Computed values

wurtzite CoO(0001) with 5.7 bridging OH per nm² (a model of cobalt's native oxide) versus amorphous SiO2 with 4.1 OH per nm², initial uptake of MoCl5 after the inhibitor butanethiol (100 Pa; a full layer wherever it stays), p_precursor = 10 Pa | transition-state theory on rev-vdW-DF2//r²SCAN+rVV10 (no better than guessing on published processes) (remark: this method missed its lab check on sticking probabilities; first steps on ideal surfaces, not a film's selectivity; one patch of a glass that a learned potential made; the slab has a lower form; this approach missed its lab check on selectivity; this method nearly closes the oxide's gap; uptake on SiO2 may be too low; uptake on oxidised Co is rough) | log10 of the uptake rate on oxidised Co over that on SiO2 at 250 °C: -17.9 | log10 of the uptake rate on oxidised Co over that on SiO2 at 400 °C: -13.8